First-principles data

We ran rev-vdW-DF2 on Ru(Me-amd)2(CO)2 adsorbed on Ru(0001) precovered with 1.9 Me-amd per nm² (1.59 nm² cell, Me-amd: N,N'-dimethylacetamidinate) (remark: this method missed its lab check on clean surfaces) and found that its adsorption energy (negative if bound) is -3.44 eV and its change in adsorption energy from the clean surface (positive if weaker) is 1.28 eV.
We ran BEEF-vdW on rescaled rev-vdW-DF2 geometries on F in-diffusion at Al-terminated RuAl(100) (F coverage 9.8 nm⁻² (7 per cell), least strongly bound atom, lowest-energy adsorption site → lowest-energy subsurface site (depth ≤ 2.15 Å), others stay on the surface) (remark: not checked against measurements; the saddle leads to a state with another adatom moved) and found that its overall barrier (without zero-point energy) is 2.48 eV.
We ran PBEsol (partly with r²SCAN force constants) + T-matrix and Boltzmann transport on an interstitial cobalt atom (Co_i) in 4H-SiC (4H, Q = +1, 2 unpaired e⁻, carrier–phonon scattering omitted, trace/3 of the tensor) (remark: the same calculation in r2SCAN missed its lab check on dopants that give free carriers; the defect's scattering is probably a little low; leaves out scattering by the defect's spin or reorientation) and found that its threshold defect concentration (lowering the lattice thermal conductivity at 300 K by 10%) is 2.6e+18 cm⁻³ and its threshold defect concentration (lowering the lattice thermal conductivity at 300 K by 50%) is 5.9e+19 cm⁻³.
We ran optB86b-vdW on r²SCAN geometries on a potassium atom occupying an aluminum lattice site (KAl) in CuAl2 (space group I4/mcm) (remark: not checked against measurements) and found that its solution energy (against bulk K and bulk Al) is 2.30 eV.
We ran PBE0-D3(BJ)/SMD//B3LYP-D4 on the aqueous cleavage of the Si-O bond of Si(OH)F2-OSi(OH)3 (a cluster model of SiO2) by HF with H3PO4 (3 further explicit waters, etchant at 1 mol/L, its parts already together, associative path) (remark: this method missed its lab check) and found that its Gibbs energy barrier at 25 °C (largest rise from the reactants or any minimum reached first) is 35.6 kJ/mol and its log10 of the Eyring rate per bond in s⁻¹ (25 °C, 1 mol/L of preassociated etchant) is 6.6.
We ran HSE06 on r²SCAN+rVV10 geometries on (Ca, Nb)-codoped w-GaN with Ca on 8.33% and Nb on 4.17% of cation sites (zero stress, one Ga42Ca4Nb2N48 SQS supercell, best unconstrained minimum-energy path found for switching 48 f.u.) and found that its computed band gap (at the transition state) is 2.8 eV.
When an F atom (bonded to P; one of 3 alike) of intact adsorbed PF3 on clean (111) surface of copper (at a coverage of 1.14/nm²) is calculated with r²SCAN+rVV10, the bond length F-P is 1.56 Å and the height above the adsorbate-free surface's top heavy atom is 3.0 Å.
When an yttrium atom occupying a zirconium lattice site (YZr) in ordered Hf0.5Zr0.5O2 (space group Pc) (polar orthorhombic phase, Hf and Zr in alternate (001) planes, charge +1, spin 1, about C1 symmetry, nucleus: Hf with 7 O at 2.05 to 2.22 Å, 3.69 Å from the atom with the most spin) is calculated with HSE06 (remark: a lower, rearranged state exists; the isotropic part lacks core polarization), the principal ¹⁷⁷Hf hyperfine value (smallest in size) is -10.4 MHz, the principal ¹⁷⁷Hf hyperfine value (middle in size) is -11.2 MHz and the principal ¹⁷⁷Hf hyperfine value (largest in size) is -11.8 MHz.
We ran PBEsol (partly with r²SCAN force constants) + T-matrix and Boltzmann transport on an interstitial nickel atom (Ni_i) in bixbyite In2O3 (1 × 10^20 defects per cm^3, each with charge +2 and 2 unpaired electrons, no phonon scattering by free carriers) (remark: the same calculation in r2SCAN missed its lab check on dopants that give free carriers; the defect's scattering is probably a little low; leaves out scattering by the defect's spin or reorientation) and found that its mean phonon-defect scattering rate from the force-constant change alone (0.5 THz) is 0.051 ns⁻¹, its mean phonon-defect scattering rate from the force-constant change alone (1 THz) is 0.91 ns⁻¹, its mean phonon-defect scattering rate from the force-constant change alone (1.5 THz) is 5.6 ns⁻¹, its mean phonon-defect scattering rate from the force-constant change alone (2 THz) is 23 ns⁻¹, its mean phonon-defect scattering rate from the force-constant change alone (3 THz) is 85 ns⁻¹ and its mean phonon-defect scattering rate from the force-constant change alone (4 THz) is 93 ns⁻¹.
We ran rev-vdW-DF2 on the reaction Ir(cod)(Cp)* → Ir(Cp)* + cod* on Ir(100) (cod: 1,5-cyclooctadiene) (remark: this method missed its lab check; only an estimate, as no saddle converged) and found that its activation barrier from the adsorbed reactant is 3.10 eV and its energy of the transition state relative to the gas-phase reactant is 1.32 eV.
We ran HSE06 on a palladium atom occupying an aluminum lattice site (PdAl) in ordered AlSb0.5As0.5 (space group P-4m2) (alloy with ordered site occupancies) (remark: spin-orbit coupling matters here, and is left out; less sure for a partly filled d or f shell) and found that its transition level above valence band (+1/0) is 0.26 eV, its transition level below conduction band (+1/0) is 1.08 eV, its transition level above valence band (0/-1) is 0.73 eV and its transition level below conduction band (0/-1) is 0.61 eV.
When the reaction O-AlMeCl* + NH2 → O-AlCl(CH2)* + NH3 (hydrogen abstraction by a radical; following O-H* + AlMe2Cl → O-AlMeCl* + CH4; the grafted Al is bonded to one O and one OH of the surface) on α-cristobalite SiO2(101) with 4.9 single silanols per nm² (1.63 nm² cell) is calculated with HSE06-D3(BJ)//r²SCAN+rVV10 (remark: not checked against measurements), the reaction energy (from the separated reactants to the separated products) is -0.34 eV, the reaction energy (from the separated reactants to the adsorbed products, before desorption) is -0.44 eV and the desorption energy of the gaseous product is 0.10 eV.